Crystal, Space group, Method, Result
K2ZnTe2, No. 72, r2SCAN+rVV10, electron DOS mass mde 1.1 m_e; conduction band effective density of states Nc at room temperature 3e+19 cm⁻³; energy distance from the lowest conduction band to the next 1.00 eV; effective mass (holes) 1.9 m_e; hole DOS mass mdh 2.5 m_e; effective density of states in the valence band at room temperature 9.9e+19 cm⁻³
C12H22O4, P-1, r2SCAN+rVV10, electron DOS mass mde 3.1 m_e; conduction band effective density of states Nc at room temperature 1.4e+20 cm⁻³; energy distance from the lowest conduction band to the next 0.26 eV; hole DOS mass mdh 15 m_e; effective density of states in the valence band at room temperature 1.5e+21 cm⁻³; ΔE(VB1–VB2) 0.07 eV
Fe2Mo3O8, Cmc21, r2SCAN+U, electron DOS mass mde 14 m_e; conduction band effective density of states Nc at room temperature 1.3e+21 cm⁻³; ΔE to next CB (same spin) 0.03 eV; effective mass (holes) 18 m_e; hole DOS mass mdh 14 m_e; effective density of states in the valence band at room temperature 1.4e+21 cm⁻³
K2VAs2, No. 72, r2SCAN+rVV10, electron DOS mass mde 1.2 m_e; conduction band effective density of states Nc at room temperature 3.5e+19 cm⁻³; ΔE to next CB (same spin) 0.70 eV; effective mass (holes) 0.33 m_e; hole DOS mass mdh 2.8 m_e; effective density of states in the valence band at room temperature 1.2e+20 cm⁻³
CeAgGe, No. 186, DFT-r2SCAN, electron DOS mass mde 0.87 m_e; conduction band effective density of states Nc at room temperature 2e+19 cm⁻³; ΔE to next CB (same spin) 0.19 eV; effective mass (holes) 0.85 m_e; hole DOS mass mdh 1.2 m_e; effective density of states in the valence band at room temperature 3.2e+19 cm⁻³
AgUI6, No. 162, r2SCAN+rVV10, electron DOS mass mde 4.0 m_e; conduction band effective density of states Nc at room temperature 2e+20 cm⁻³; ΔE to next CB (same spin) 0.01 eV; effective mass (holes) 2.0 m_e; hole DOS mass mdh 3.7 m_e; effective density of states in the valence band at room temperature 1.8e+20 cm⁻³
Li2CuNiO4, No. 15, r2SCAN+U, electron DOS mass mde 5.3 m_e; conduction band effective density of states Nc at room temperature 3.1e+20 cm⁻³; ΔE to next CB (same spin) 0.01 eV; effective mass (holes) 1.7 m_e; hole DOS mass mdh 1.9 m_e; effective density of states in the valence band at room temperature 6.8e+19 cm⁻³
Na2BeGe2O6, No. 43, DFT-r2SCAN, electron DOS mass mde 0.46 m_e; conduction band effective density of states Nc at room temperature 7.7e+18 cm⁻³; energy distance from the lowest conduction band to the next 1.23 eV; effective mass (holes) 15 m_e; hole DOS mass mdh 7.2 m_e; effective density of states in the valence band at room temperature 4.8e+20 cm⁻³
K5TiCl8, No. 65, r2SCAN+U+rVV10, electron DOS mass mde 7.7 m_e; conduction band effective density of states Nc at room temperature 5.4e+20 cm⁻³; ΔE to next CB (same spin) 0.00 eV; spin splitting between the conduction band edges 0.65 eV; effective mass (holes) 30 m_e; hole DOS mass mdh 8.7 m_e
Rb2PmYSe4, No. 10, r2SCAN+rVV10, electron DOS mass mde 1.2 m_e; conduction band effective density of states Nc at room temperature 3.4e+19 cm⁻³; energy distance from the lowest conduction band to the next 0.01 eV; effective mass (holes) 0.74 m_e; hole DOS mass mdh 1.4 m_e; effective density of states in the valence band at room temperature 4.3e+19 cm⁻³
PbFeO4, No. 13, r2SCAN+U, electron DOS mass mde 1.9 m_e; conduction band effective density of states Nc at room temperature 6.5e+19 cm⁻³; ΔE to next CB (same spin) 0.46 eV; effective mass (holes) 4.3 m_e; hole DOS mass mdh 7.0 m_e; effective density of states in the valence band at room temperature 4.6e+20 cm⁻³
Ba3SrPa2O9, No. 5, DFT-r2SCAN, electron DOS mass mde 21 m_e; conduction band effective density of states Nc at room temperature 2.4e+21 cm⁻³; energy distance from the lowest conduction band to the next 0.01 eV; effective mass (holes) 2.7 m_e; hole DOS mass mdh 5.3 m_e; effective density of states in the valence band at room temperature 3.1e+20 cm⁻³
SbSiSe3, No. 148, r2SCAN+rVV10, electron DOS mass mde 0.20 m_e; conduction band effective density of states Nc at room temperature 2.3e+18 cm⁻³; energy distance from the lowest conduction band to the next 0.94 eV; effective mass (holes) 0.61 m_e; hole DOS mass mdh 1.0 m_e; effective density of states in the valence band at room temperature 2.7e+19 cm⁻³
K2NaNpO4, P2/m, DFT-r2SCAN, electron DOS mass mde 16 m_e; conduction band effective density of states Nc at room temperature 1.6e+21 cm⁻³; ΔE to next CB (same spin) 0.05 eV; spin splitting between the conduction band edges 0.45 eV; effective mass (holes) 19 m_e; hole DOS mass mdh 15 m_e
CuRuO3F, No. 2, DFT-r2SCAN, electron DOS mass mde 1.9 m_e; conduction band effective density of states Nc at room temperature 6.7e+19 cm⁻³; ΔE to next CB (same spin) 0.22 eV; effective mass (holes) 3.3 m_e; hole DOS mass mdh 6.3 m_e; effective density of states in the valence band at room temperature 4e+20 cm⁻³
LiSr3IrO6, No. 15, DFT-r2SCAN, electron DOS mass mde 11 m_e; conduction band effective density of states Nc at room temperature 9e+20 cm⁻³; ΔE to next CB (same spin) 0.00 eV; effective mass (holes) 13 m_e; hole DOS mass mdh 15 m_e; effective density of states in the valence band at room temperature 1.4e+21 cm⁻³